Computed values

## Si4TiW (space group No. 123), spin-orbit: if heavy
the Boltzmann equation for a metal (r²SCAN, scaled by Ziman's formula, with PBEsol's spin-orbit correction) results
phonon-limited resistivity at 77 K from the Ziman formula (r2SCAN, including any spin-orbit correction): 1.66 μΩ cm

## AuCaO6Pt2 (space group No. 65)
the Boltzmann equation for a metal (r²SCAN, scaled by Ziman's formula, with PBEsol's spin-orbit correction) results
phonon-limited resistivity at 77 K from the Ziman formula (r2SCAN, including any spin-orbit correction): 19.02 μΩ cm

## C2NTa3 (space group No. 194), spin-orbit: if heavy
the Boltzmann equation for a metal (r²SCAN, scaled by Ziman's formula, with PBEsol's spin-orbit correction) results
phonon-limited resistivity at 77 K from the Ziman formula (r2SCAN, including any spin-orbit correction): 5.83 μΩ cm

## rock-salt HfN (space group Fm-3m)
the Boltzmann equation for a metal (r²SCAN, scaled by Ziman's formula, with PBEsol's spin-orbit correction) results
phonon-limited resistivity at 77 K from the Ziman formula (r2SCAN, including any spin-orbit correction): 2.36 μΩ cm

## B7BeHf4 (space group No. 187), spin-orbit: if heavy
the Boltzmann equation for a metal (r²SCAN, scaled by Ziman's formula, with PBEsol's spin-orbit correction) results
phonon-limited resistivity at 77 K from the Ziman formula (r2SCAN, including any spin-orbit correction): 0.60 μΩ cm

## PTaV2 (space group No. 63)
the Boltzmann equation for a metal (r²SCAN, scaled by Ziman's formula, with PBEsol's spin-orbit correction) results
phonon-limited resistivity at 77 K from the Ziman formula (r2SCAN, including any spin-orbit correction): 3.97 μΩ cm

## H6LaTh2 (space group No. 139), spin-orbit: if heavy
the Boltzmann equation for a metal (r²SCAN, scaled by Ziman's formula, with PBEsol's spin-orbit correction) results
phonon-limited resistivity at 77 K from the Ziman formula (r2SCAN, including any spin-orbit correction): 2.11 μΩ cm

## B5BeHf3 (space group No. 189), spin-orbit: if heavy
the Boltzmann equation for a metal (r²SCAN, scaled by Ziman's formula, with PBEsol's spin-orbit correction) results
phonon-limited resistivity at 77 K from the Ziman formula (r2SCAN, including any spin-orbit correction): 0.75 μΩ cm

## D03 TaW3, spin-orbit: if heavy
the Boltzmann equation for a metal (r²SCAN, scaled by Ziman's formula, with PBEsol's spin-orbit correction) results
phonon-limited resistivity at 77 K from the Ziman formula (r2SCAN, including any spin-orbit correction): 0.67 μΩ cm

## AgNa2Sb2 (space group No. 12)
the Boltzmann equation for a metal (r²SCAN, scaled by Ziman's formula, with PBEsol's spin-orbit correction) results
phonon-limited resistivity at 77 K from the Ziman formula (r2SCAN, including any spin-orbit correction): 10.21 μΩ cm

## Cu4HfSi2 (space group No. 136)
the Boltzmann equation for a metal (r²SCAN, scaled by Ziman's formula, with PBEsol's spin-orbit correction) results
phonon-limited resistivity at 77 K from the Ziman formula (r2SCAN, including any spin-orbit correction): 3.02 μΩ cm

## Mg5Pd5Sb (space group No. 156), spin-orbit: if heavy
the Boltzmann equation for a metal (r²SCAN, scaled by Ziman's formula, with PBEsol's spin-orbit correction) results
phonon-limited resistivity at 77 K from the Ziman formula (r2SCAN, including any spin-orbit correction): 1.78 μΩ cm